Simulation summary

We ran GGA-PBEsol on interstitial H at the coincidence interface of Si-terminated NiSi2(111) with Ti-terminated TiN(111) (one solute atom per 0.88 nm², matched at 7:12 surface cells, rotated by 10.9°, TiN strained by -2.8% and -2.8%) (remark: the same calculation in r2SCAN missed its lab check; an idealized interface, with no sites tried inside the TiN; the conductor would break within itself first) and found that its Rice-Wang change in the work of separation per solute atom (negative if embrittling) (solute on the NiSi2 fracture surface) is 0.09 eV.
When Sn-for-Ni substitution at the Σ5 (310)[001] symmetric tilt grain boundary in NiAl of CsCl type (one solute atom per 0.78 nm²) is calculated with GGA-PBEsol (remark: not checked against measurements), the Rice-Wang change in the work of separation per solute atom (negative if embrittling) (solute at its most stable site on either fracture surface) is -2.71 eV.
We ran RPBE on RuAl (CsCl prototype), Σ3 (112)[11̄0] symmetric tilt grain boundary, Sn on Ru site (one solute atom per 0.87 nm²) (remark: not checked against measurements) and found that its Rice-Wang change in the work of separation per solute atom (negative if embrittling) (solute at its most stable site on either fracture surface) is -2.66 eV.
We ran RPBE on F at the Rh(111)/TiN(111) coincidence interface with N-terminated TiN (one solute atom per 1.00 nm², matched at 16:13 surface cells, rotated by 13.9°, TiN strained by -0.4% and -0.4%) (remark: the same calculation in r2SCAN missed its lab check; an idealized interface, with no sites tried inside the TiN; a lower, rearranged form isn't counted) and found that its Rice-Wang change in the work of separation per solute atom (negative if embrittling) (solute on the Rh fracture surface) is -1.96 eV.